First-principles data

Crystal  Symmetry  System  Functional  Remark  Result
PtPd$_{2}$Ni$_{4}$  R3m  -  MACE-MPA-0 (machine-learned potential)  -  G$_{VRH}$ 81.21 GPa; VRH Young's modulus 214.1 GPa; c$_{11}$ 320.7 GPa; c$_{12}$ 144.3 GPa; c$_{13}$ 125.2 GPa; c$_{33}$ 335.0 GPa
Mn$_{2}$Co$_{5}$  C2/m  -  MACE-MPA-0 (machine-learned potential)  -  volume per atom 10.8 A^3/atom
Hf3N2O3  Cmc21  P substituting for N (3-fold site), 1 in 8  DFT-PBEsol  -  substitutional energy 2.65 eV
InAu2SbBi2  R3m  (11-20) surface, 4.7 Å film  BLYP  doubtful: the gap is so narrow that the bands may be crossed or inverted  calculated minimum direct band gap 0.359 eV
CoCu$_{5}$Al$_{4}$(010) surface  C2/m  4.0 Å film  DFT-HSE06  -  work function 4.52 eV
In$_{2}$TeS$_{4}$(100) surface  I4/m  10.9 Å film  DFT-PBEsol  -  calculated minimum direct band gap 1.495 eV
MgLa$_{2}$PtO$_{6}$  P2$_{1}$/c  -  r²SCAN+D3(BJ)-ATM  -  E$_{form}$ -2.80 eV/atom
MgAgPdZn  Pmmm  -  PET-OMat-S (machine-learned potential)  -  K$_{0}$ 92 GPa